First-principles data

At the PBEsol level, a (100)-oriented surface of Cu2Sb-type MnAlGe (space group P4/nmm) (3.8 Å slab) shows a magnetic moment of 1.0 μB per atom.

According to PBE, the (0001) surface of Fe2O3 (space group R-3c) (8.8 Å film) has a magnetic moment of 0.8 μB per atom.

According to LDA, a two-dimensional structure of CdNi<sub>2</sub>Br<sub>6</sub> (space group C2/m) (2 monolayers) has a magnetic moment of 0.4 μB per atom.

At the PBE level, a (110)-oriented surface of B2 NiMn (10.1 Å slab) shows a magnetic moment of 2.2 μB per atom.

According to r²SCAN, a (110)-oriented surface of Ru<sub>2</sub>FeSn (space group Fm-3m) (6.5 Å slab) has a magnetic moment of 1.1 μB per atom.

At the r²SCAN level, MnNiSeTe (space group P3m1) (remark: doubtful) shows a magnetic moment of 0.7 μB per atom.

At the PBEsol level, a (010)-oriented surface of Mn<sub>2</sub>Fe<sub>3</sub> (space group Fmmm) (3.9 Å slab) (remark: doubtful) shows a magnetic moment of 1.3 μB per atom.

At the PBE level, a (111)-oriented surface of Cu3Au-type MnZn<sub>3</sub> (8.8 Å slab) (remark: not the ground state) shows a magnetic moment of 0.9 μB per atom.

At the HSE06 level, a (100)-oriented surface of TiVO<sub>4</sub> (space group Cmmm) (12.8 Å slab) shows a magnetic moment of 0.2 μB per atom.

At the r²SCAN level, a (110)-oriented surface of Fe<sub>3</sub>Co<sub>2</sub>Al (space group P4/mmm) (3.9 Å slab) shows a magnetic moment of 1.9 μB per atom.

At the PBEsol level, Ta<sub>2</sub>VMn<sub>3</sub>Sn<sub>2</sub> (space group Amm2) shows a magnetic moment of 0.6 μB per atom.

According to LDA, a sheet of VSnS2Se2 (space group Pm) (2 layers) has a magnetic moment of 0.1 μB per atom.